[r2SCAN+U] monoclinic InWO4 in P21/c, no. 14: C44 = 145 GPa, C55 = 85.0 GPa, C66 = 140 GPa, C15 = 31.2 GPa, C25 = -14.4 GPa, C35 = 12.6 GPa
[r2SCAN+rVV10] triclinic C4H6Ag2Mo4N6O13 in P-1, no. 2: C45 = -5.9 GPa, C46 = 8.0 GPa, C56 = -11.3 GPa
[r2SCAN] tetragonal FePd4Au3 in P4/mmm, no. 123: C11 = 210 GPa, C12 = 135 GPa, C13 = 162 GPa, C33 = 207 GPa, C44 = 77.2 GPa, C66 = 47.0 GPa
[r2SCAN] tetragonal InGaS2 in I4/mcm, no. 140: C11 = 70.7 GPa, C12 = 24.0 GPa, C13 = 12.3 GPa, C33 = 119 GPa, C44 = 26.8 GPa, C66 = 16.4 GPa
[r2SCAN+U] h-YFO in P63/mmc, no. 194: C11 = 258 GPa, C12 = 126 GPa, C13 = 141 GPa, C33 = 241 GPa, C44 = 98.8 GPa
[r2SCAN] cubic Ba2PdScO6 in Fm-3m, no. 225: C11 = 274 GPa, C12 = 88.9 GPa, C44 = 85.4 GPa
[r2SCAN] orthorhombic V12CrGa3 in Pmmm, no. 47: C11 = 284 GPa, C12 = 99.4 GPa, C13 = 114 GPa, C22 = 317 GPa, C23 = 110 GPa, C33 = 300 GPa
[r2SCAN] tetragonal NiCuZn2 in P4/mmm, no. 123: C11 = 207 GPa, C12 = 96.8 GPa, C13 = 144 GPa, C33 = 157 GPa, C44 = 101 GPa, C66 = 52.3 GPa
[r2SCAN] monoclinic La2Pt4B in P21/m, no. 11 (remark: elastically unstable): C44 = -4.2 GPa, C55 = 31.6 GPa, C66 = 15.2 GPa, C15 = 4.9 GPa, C25 = -11.8 GPa, C35 = 10.5 GPa
[r2SCAN] monoclinic BaInF5 in P21/c, no. 14: C44 = 13.2 GPa, C55 = 13.9 GPa, C66 = 20.2 GPa, C15 = 2.6 GPa, C25 = -2.6 GPa, C35 = -0.7 GPa
[r2SCAN] orthorhombic CeNi4Si in Cmmm, no. 65: C11 = 251 GPa, C12 = 114 GPa, C13 = 123 GPa, C22 = 250 GPa, C23 = 129 GPa, C33 = 293 GPa
[r2SCAN] monoclinic Y6As3PS2 in C2/m, no. 12: C46 = -9.7 GPa
[r2SCAN] Zr2NiGe in P21/m: C44 = 93.6 GPa, C55 = 65.0 GPa, C66 = 87.0 GPa, C15 = 1.2 GPa, C25 = -9.0 GPa, C35 = 14.2 GPa
[r2SCAN] HoAuSn in F-43m: C11 = 148 GPa, C12 = 64.9 GPa, C44 = 53.0 GPa
[r2SCAN] orthorhombic Y3Ru2Ge3 in Cmcm, no. 63: C11 = 197 GPa, C12 = 85.5 GPa, C13 = 61.0 GPa, C22 = 160 GPa, C23 = 58.5 GPa, C33 = 210 GPa
[r2SCAN] TiPt in Pnma: C11 = 182 GPa, C12 = 162 GPa, C13 = 158 GPa, C22 = 323 GPa, C23 = 170 GPa, C33 = 283 GPa
[r2SCAN] orthorhombic NbRuAu in Cmcm, no. 63: C44 = 28.2 GPa, C55 = 88.6 GPa, C66 = 86.6 GPa
[r2SCAN+U] dittmarite-type KMnPO4·H2O (remark: elastically unstable): C44 = 24.3 GPa, C55 = -18.9 GPa, C66 = 10.1 GPa
[r2SCAN+rVV10] CuGaTe2 in P3m1: C11 = 81.2 GPa, C12 = 48.0 GPa, C13 = 29.1 GPa, C33 = 116 GPa, C44 = 18.7 GPa, C14 = -2.4 GPa
[r2SCAN] cubic Sr3Pt4Al4 in I-43m, no. 217: C11 = 128 GPa, C12 = 59.8 GPa, C44 = 17.3 GPa
[r2SCAN] triclinic Mn7Al12 in P-1, no. 2: C11 = 200 GPa, C12 = 41.9 GPa, C13 = 37.8 GPa, C22 = 203 GPa, C23 = 45.7 GPa, C33 = 210 GPa
[r2SCAN] cubic ZrCoPtIn in F-43m, no. 216: C11 = 206 GPa, C12 = 138 GPa, C44 = 95.7 GPa
[r2SCAN+rVV10] tetragonal C10H6Cl6N2Zn in P-4b2, no. 117: C11 = 26.8 GPa, C12 = 13.3 GPa, C13 = 9.7 GPa, C33 = 37.2 GPa, C44 = 4.5 GPa, C66 = 15.3 GPa
[r2SCAN+rVV10] In2ZrS3 in P21/m: C44 = 25.4 GPa, C55 = 15.6 GPa, C66 = 5.8 GPa, C15 = 6.5 GPa, C25 = -0.6 GPa, C35 = 8.1 GPa
[r2SCAN] cubic Ta3RhAl2C in Fd-3m, no. 227: C11 = 444 GPa, C12 = 130 GPa, C44 = 160 GPa
[r2SCAN] orthorhombic Zr4Co3Ni in Pmm2, no. 25: C11 = 170 GPa, C12 = 89.7 GPa, C13 = 108 GPa, C22 = 184 GPa, C23 = 128 GPa, C33 = 200 GPa
[r2SCAN] tetragonal BaMg2InGa in I4mm, no. 107: C11 = 79.5 GPa, C12 = 11.5 GPa, C13 = 25.6 GPa, C33 = 64.5 GPa, C44 = 32.7 GPa, C66 = 25.9 GPa
[r2SCAN] Hf2PtCu in P21/m: C44 = 89.9 GPa, C55 = 38.3 GPa, C66 = 95.4 GPa, C15 = 40.6 GPa, C25 = -9.0 GPa, C35 = -11.3 GPa
[r2SCAN+rVV10] cubic radium dichloride (RaCl2) in Fm-3m, no. 225: C11 = 51.3 GPa, C12 = 22.5 GPa, C44 = 10.6 GPa
[r2SCAN+U] triclinic Na2FeU2(C2O4)6·4H2O in P-1, no. 2: C44 = 15.7 GPa, C55 = 12.6 GPa, C66 = 13.2 GPa, C14 = 1.6 GPa, C15 = -2.6 GPa, C16 = -3.4 GPa
[r2SCAN] orthorhombic TiPTe in Immm, no. 71: C11 = 167 GPa, C12 = 31.8 GPa, C13 = 66.5 GPa, C22 = 105 GPa, C23 = 39.8 GPa, C33 = 154 GPa
[r2SCAN] orthorhombic TbCoC2 in Amm2, no. 38: C11 = 238 GPa, C12 = 84.6 GPa, C13 = 103 GPa, C22 = 405 GPa, C23 = 174 GPa, C33 = 339 GPa